First-principles data

aqueous [Cu(C6H5O3)(H2O)4]⁺, octahedral, doublet, ligand bound by 1 carbonyl O and 1 phenolic O; ligand, in any protonation state: maltolate by B3LYP-D4/C-PCM with no outer waters => internuclear distance between the most positively charged H and the O bonded to it 0.972 Å, ZPVE 519.6 kJ/mol, CN(Cu) 6
O vacancy in the interfacial region of orthorhombic HfO₂(100) on amorphous Al₂O₃, 0.1 Å into orthorhombic HfO₂ from interface 2, site bonded to 1 Al + 2 Hf by TASK (remark: one site in one model; a metastable level in HSE06; includes a wider rearrangement of the stack; the same calculation in HSE06 missed its lab check) => CTL (-1/-2) relative to the o-HfO₂ VBM 5.18 eV
3C-GaP, Ga_P, μ_tot(q = -1) = 1 μB, μ_tot(q = -2) = 0 μB by HISS + one-dimensional multiphonon theory with HSE06 coupling (remark: other routes probably dominate; such values missed their lab check badly, and real capture can be far faster) => direct nonradiative multiphonon electron capture cross section at room temperature, initial charge state -1 7.9e-23 cm²
the aqueous cleavage of the Si-H bond of Si(SiH3)(OH)2-H (a cluster model of silicon) by HF with H3O⁺, 3 further explicit waters, etchant at 1 mol/L, its parts already together, an alternative to the lowest path found, associative path by DLPNO-CCSD(T)/CBS//B3LYP-D4 plus ωB97M-V/SMD solvation (remark: this method missed its lab check) => Gibbs free energy of activation ΔG‡ at 25 °C for the greatest climb from the reactants or any previously reached minimum 75.0 kJ/mol
beta-Ga₂O₃, Liᵢ–C_O complex, charge +1, on the O site with 3 Ga at 1.84 to 1.94 Å, atom: Li with 3 O at 1.75 to 1.87 Å and 4 Ga at 2.42 to 2.56 Å, part of the defect by DFT (r2SCAN) => Li Bader charge q (ground state) 0.83 e
wurtzite AlN, Al_N, μ_tot(q = +1) = 3 μB, μ_tot(q = 0) = 2 μB by DFT (r2SCAN) (remark: the carrier changes its orbital on the way; such barriers missed their lab check, and real ones can be far lower) => Eb (Marcus), electron capture, q = +1 0.42 eV, classical barrier to hole trapping by the defect in charge state 0, from configuration-coordinate curves 2.11 eV, Marcus barrier for hole capture in charge state 0 1.60 eV
solid Ga(C8H11N2)2(Me) (C8H11N2 has SMILES CC(C)N=Cc1ccc[n-]1), molecular crystal, P21/c symmetry, primitive-cell Z = 8, hypothetical structure with the Al analogue as template by rev-vdW-DF2 => density 1.341 g/cm³, lattice parameter (unique axis) 9.285 Å
the gas-phase ion-pair formation e⁻ + SiF2(SMe) → SiF2⁻ + SMe⁺ (rearranged) + e⁻ by PBE0-D3(BJ)//ωB97X-D3(BJ) (remark: not checked against measurements) => thermochemical threshold Eth(0 K) 9.35 eV
trigonal Ni₂Al₃ (P3̄m1), Hf_Ni, Δμi ≤ 0 and vacancy E_f ≥ 0 as the only bounds on the rich limits, no limits from other compounds by RPBE on r²SCAN geometries (remark: not checked against measurements; may not be converged with the cell's size) => solution energy of Hf under Ni-rich conditions, relative to bulk Hf 3.68 eV, solution energy of Hf under Al-rich conditions, relative to bulk Hf 2.19 eV
hydroxylated α-Al2O3(0001), with 15.3 bridging OH per nm², C atom (in a molecule with no bond to the surface; bonded to H and 2 C; one of 5 alike) of intact adsorbed SiPh(OMe)3, coverage 0.73 per nm² by r²SCAN ΔSCF on r²SCAN+rVV10 geometries (remark: not checked against measurements) => core-level C 1s binding-energy shift (relative to C bonded to H and 2 C in gaseous SiPh(OMe)3, a mean over 5 such atoms) -0.42 eV, initial-state part of the C 1s shift (relative to C bonded to H and 2 C in gaseous SiPh(OMe)3, a mean over 5 such atoms) 0.39 eV, final-state (screening) part of the C 1s shift (relative to C bonded to H and 2 C in gaseous SiPh(OMe)3, a mean over 5 such atoms) -0.81 eV
CH₃CHCH₂N(CH₃)CH₃* → CH₃N(CH₃)CH₂CHCH₂* + H* on the Ni/Si-terminated NiSi(010) surface (lattice parameters b < a < c) by harmonic transition-state theory on r²SCAN+rVV10//rev-vdW-DF2 (remark: the same calculation in rev-vdW-DF2 missed its lab check on barriers) => log10(k1/s⁻¹), forward step, T = 200 °C -2.8, log10(k1/s⁻¹), forward step, T = 300 °C -0.1, log10(k1/s⁻¹), forward step, T = 400 °C 1.8, log10 of the reverse reaction rate per site in s⁻¹ at unit coverages and 300 °C -5.1
Cl diffusion along the coincidence interface of Rh(111) with TiN(001), coincidence-site match of 16:11 surface cells, θ = 4.3°, TiN strain 2.4%, -0.8% by RPBE (remark: the same calculation in r2SCAN missed its lab check; an idealized interface) => ΔE for moving the solute from its most stable bulk Rh site to the segregation site (negative = downhill) -1.63 eV